Simulation summary

| Crystal | Symmetry | Method | Remark | Result |
|---|---|---|---|---|
| RbFeOsO6 | P312 | r2SCAN+U | - | average Bader charge of Rb 0.92 e; average Bader charge of Fe 1.94 e; average Bader charge of Os 2.94 e; average Bader charge of O -0.97 e |
| La2Ir4GaSn3 | P-4m2 | r²SCAN | - | volume-specific absorption cross-section σ_abs/V of a small sphere in H₂O (400–700 nm) 17 μm²/μm³; volume-specific absorption cross-section σ_abs/V of a small sphere in H₂O (700–1350 nm) 5.9 μm²/μm³ |
| Cr2PdC | No. 160 | r²SCAN | - | (ρλ)_max (worst transport axis) 17.9 ×10⁻¹⁶ Ω m²; spin polarization of the current 1 % |
| Ba3Sc4O9 | No. 166 | r²SCAN | - | shear modulus 67.8 GPa; elastic modulus (E) 174 GPa; ν 0.28; mass density 5.30 g/cc; K 131 GPa; universal anisotropy 0.82 |
| Cu3Ag | No. 63 | r²SCAN | - | real part ε_1 of the complex permittivity for 633 nm light -11; ε_2 at 633 nm 6.3 |
| PrRh2Ge2 | I4/mmm | r²SCAN | - | Pr 5d PDOS at E_F (states/eV/Pr atom) 0.83; Rh 4d PDOS at E_F (states/eV/Rh atom) 0.56; Ge 4s PDOS at E_F (states/eV/Ge atom) 0.027; Ge 4p PDOS at E_F (states/eV/Ge atom) 0.29 |
| Pb4Eu3BiO14 | No. 166 | r²SCAN | - | Pb 6s PDOS per atom integrated over occupied states 0.9; barycentre of the filled part of the Pb 6s band referenced to the valence band edge E_v -7.19 eV; Pb 6p PDOS per atom integrated over occupied states 0.9; barycentre of the filled part of the Pb 6p band referenced to the valence band edge E_v -3.65 eV; Eu 5d PDOS per atom integrated over occupied states 1.0; barycentre of the filled part of the Eu 5d band referenced to the valence band edge E_v -2.77 eV |
| Y2CuZn3Ga4 | No. 115 | r²SCAN | - | average QTAIM atomic volume of Y 16.5 Å³; average QTAIM atomic volume of Cu 16.2 Å³; average QTAIM atomic volume of Zn 17.1 Å³; average QTAIM atomic volume of Ga 19.0 Å³ |
| CrRhTe4 | P2/m | r2SCAN+rVV10 | metallic, and in good metals electrons carry most of the heat | bulk-to-shear modulus ratio 2.85; longitudinal sound velocity 3.09 km s⁻¹; shear wave velocity 1.51 km s⁻¹; average acoustic velocity 1.70 km s⁻¹; Debye temperature (Θ_D) 173 K; κ_ph,min 0.40 W/m-K |
| Pd8Au2Te | No. 71 | r²SCAN | - | minimum Pd–Te interatomic distance 2.55 Å; minimum Pd–Au interatomic distance 2.74 Å; NN Pd–Pd separation 2.74 Å |
| K3MnO3Se | R3c | r²SCAN | - | magnetic moment 0.0 Bohr magnetons per atom |
| Rb3Ce2NpS6 | C2/m | r2SCAN+rVV10 | - | minimum Np–S interatomic distance 2.84 Å; minimum Ce–S interatomic distance 2.87 Å; minimum Rb–S interatomic distance 3.33 Å |